Calculated properties

Formula; Symmetry; Case; Functional; Remark; Result
surface step Rh(acac)(CO)2* → Rh(CO)2* + acac* on the rhodium (211) surface predosed with 11.2 B per nm²; -; 1.78 nm² cell, acac: acetylacetonate; rev-vdW-DF2; "this method missed its lab check on clean surfaces' barriers; the surface itself rearranges; no saddle, and the path may rise further"; forward barrier on the proposed reaction coordinate, measured from the adsorbed reactant 0.81 eV
zinc-blende Si0.5Ge0.5; F-43m, #216; Cd replacing Si, an ordered alloy, charge 0, spin 1, about C3v symmetry, nucleus: Ge with 3 Si at 2.37 Å and 1 Cd at 2.50 Å, 4.21 Å from the atom with the most spin; PBEsol on HSE06 geometries; "the ground state is unsure; probably depends on the cell's size; rough, as it's sensitive to the k-mesh; the isotropic part lacks core polarization"; "isotropic ⁷³Ge hyperfine constant 2.37 MHz; ⁷³Ge axial hyperfine parameter b (defined by A∥ = a + 2b) 0.33 MHz"
conversion of adsorbed N2H4 to adsorbed NH2NH plus adsorbed hydrogen on Ru(10-15) covered beforehand by 2.2 TMM per nm²; -; 1.35 nm² cell, tmm: trimethylenemethane; optB88-vdW//rev-vdW-DF2; "the same calculation in rev-vdW-DF2 missed its lab check on clean surfaces' barriers; the layer has a lower arrangement that the search missed; counts from the reactant's rearranged layer; the search may have missed a lower arrangement of the layer; any barrier to entering the layer is left out"; ETS − E(gas-phase reactant) -1.18 eV
SrZrO3 (perovskite, 8 f.u.) with 1 Y-for-Zr and 1 Ta-for-Zr substitutions; -; minimum-energy configuration among those sampled, fully optimized, P-1 symmetry, a ≤ b ≤ c in pseudocubic notation; PBEsol; the same calculation in PBEsol on the r2SCAN+rVV10 structure missed its lab check; "aa component of the electronic dielectric tensor 4.60; ε^∞_bb 4.63; optical permittivity ε∞ along c 4.64"
ordered Mg0.5Zn0.5Se; P-4m2, #115; Cu replacing Zn, chemically ordered alloy, elemental reservoirs (Δμi = 0 for all species); r2SCAN+rVV10 with HSE06 band edges; not checked against measurements; "defect formation enthalpy with the Fermi energy at midgap 1.74 eV; most stable charge state with the Fermi level at midgap -1 e"
LaF3(0001); -; ligand transfer F* + B(OCH3)3 → OCH3* + BF(OCH3)2, which hands OCH3 to a top La atom (originally bonded to 9 F), 1.33 nm² cell; rev-vdW-DF2//r2SCAN+rVV10; "r2SCAN+rVV10 missed its lab check on barriers; a higher saddle may lie on the way; a lower path may exist; the saddle covers only a later part of the step; the saddle covers only part of the step"; energy barrier of the back reaction from the adsorbed products 0.73 eV
Ge; -; pair made of a N substitutional and an In substitutional, at the measured lattice, charge -1, spin 1/2, about C3v symmetry, nucleus: In with 1 N at 2.32 Å and 3 Ge at 2.60 Å, part of the defect, 3.46 Å from the atom with the most spin; PBEsol on HSE06 geometries; "the cell is far too small for this state; sensitive to the k-mesh"; N↑ − N↓ in the atom's Voronoi cell 0.016 electrons
amorphous multicomponent oxide with In, Ga and Zn cations in a mole ratio of 3:2:1; -; defect-free quenched configuration #5; HSE06 ΔSCF on r2SCAN geometries; "such values missed their lab check; a learned potential made the glass"; "shift in mean XPS binding energy difference (O 1s − In 3d), referenced to crystalline In2O3 0.07 eV; offset of the mean oxygen 1s minus gallium 2p binding-energy difference from the crystalline beta-Ga2O3 value -0.33 eV; shift in mean XPS binding energy difference (O 1s − Zn 2p), referenced to crystalline ZnO -0.29 eV"
β-Si3N4(0001) with 6.0 NH2 and 6.0 NH per nm²; -; "etch step (*N)2SiF2 + HF(g) + H2O(g) → (*N)SiF3 + *NH + H2O(g) (HF breaking the Si-N back bond, with H2O as the proton's relay; once the site has reacted with 1 HF; the site also has a dative bond to *NH2), 1.50 nm² cell"; rev-vdW-DF2//r2SCAN+rVV10; "not checked against measurements; other bonds change too"; energy of the separated products relative to the separated reactants, at the most favourable site found -1.47 eV
4H-SiC; P63mc, #186; pair made of Be replacing Si and Be replacing Si, 4H host, -1 charge state, spin-1/2 center on two hexagonal Si sites, symmetry close to C1; r2SCAN on HSE06 geometries; -; "total beryllium spin population 0.06 electrons; total carbon spin population 0.91 electrons; total silicon spin population 0.03 electrons"
RuCl2(CO)3(a) → RuCl2(CO)2(a) + CO(a) on Al-terminated RuAl(100) with 5.6 adsorbed CH3 per nm²; -; A = 1.07 nm²; harmonic transition-state theory on RPBE//rev-vdW-DF2; "the layer rearranges into a higher form than its reference, and a lower one may exist; any barrier to entering the layer is left out; may be too fast, as any rise to the separated fragments isn't counted"; log10 of the unblocked reaction probability per gas-surface encounter at 300 °C (no blocking by the layer) -12.1
monoclinic HfO2(-111) bearing 2.3 terminal OH and 2.3 bridging OH per nm² (hydroxylated); -; "reaction O-TaCl4* + H2O → O-TaCl3(OH)* + HCl (co-reactant's ligand exchange; following O-H* + TaCl5 → O-TaCl4* + HCl; the grafted Ta is bonded to two O of the surface), simulation cell of area 1.31 nm²"; r2SCAN+rVV10; "the reference surface relaxed to a lower form; the surface rearranged as it relaxed"; "slab HOMO energy vs. vacuum before reaction -7.45 eV; E_LUMO of the slab vs. vacuum (before the step) -4.10 eV; vacuum-aligned highest occupied eigenvalue of the slab in the final state without any gas-phase product -7.26 eV; E_LUMO of the reacted slab vs. vacuum (any gas-phase product removed) -3.55 eV"